Compound; Space group; Case; Method; Remark; Result
ZnCs2F5; P4/mmm; -; DFT-PBEsol; without LO-TO splitting; top optical phonon 455 cm-1
ordered Ta5Mo0.5W0.5; C2/m; biaxial ε_∥ = +0.75%, (001) plane; hybrid DFT (HSE06); -; "density of states within about 0.4 eV of the Fermi level 0.905 states/eV per atom; energy relative to the unstrained cell 1.638 meV/atom; mean in-plane stress, positive in tension 1.839 GPa"
ordered SnSe0.5S1.5; R-3m; -; rVV10; -; "highest zone-centre vibration of the computed cell 301.4 cm⁻¹; energy of mixing from SnSe2 and SnS2 in the R-3m structure 4.746 meV/atom"
TiAg2Rb2Se4; C222; -; DFT (r2SCAN); -; mean electron mass 0.94 m_e
Zn3CdSSe2Te; P1; -0.8% uniaxial strain along [001]; r²SCAN0; -; computed smallest direct gap 2.944 eV
Al3GaIn4P8; P-4m2; -; DFT (r2SCAN); -; energy of formation -0.52 eV/atom
CrVB2; Amm2; under 10 GPa; HSE12s; without LO-TO splitting; top optical phonon 841 cm-1
Ti2TaMoC4; P2/m; -; hybrid DFT (HSE06); doubtful: it includes the strain energy of another functional's geometry; energy of formation -0.73 eV/atom
TiNi6P4; P-6m2; -; r²SCAN-L; -; computed band gap 0.00 eV
PbSnGe2CSi3; Pm; -; DFT (LDA); doubtful: the cell and its end members may not have kept one structure; energy of mixing from SnPbGe3Si3 and SnPbC3Si3 in the Pm structure 97.93 meV/atom
Nb4Au; Fmmm; -; hybrid DFT (HSE06); without LO-TO splitting; top optical phonon 183 cm-1
orthorhombic lanthanum orthotantalate; -; biaxial ε_∥ = -2.4%, (010) plane; hybrid DFT (HSE06); -; computed band gap 5.11 eV
Ru2YSb2; I4/mmm; -; MS-PBEl; -; density of states within about 0.2 eV of the Fermi level 0.401 states/eV per atom
Al7P2As3Sb2; R3m; -; DFT-PBEsol; -; "transverse speed of sound in a polycrystal 3.212 km/s; elastic Debye temperature 370.0 K"
Zn6S2TeSe3; P1; -; DFT (r2SCAN); -; volume 22.5 Å³/atom
Zn3Pt2Sc; P6/mmm; biaxial ε_∥ = +0.5%, (0001) plane; DFT (r2SCAN); -; strain normal to the (0001) plane -0.358 %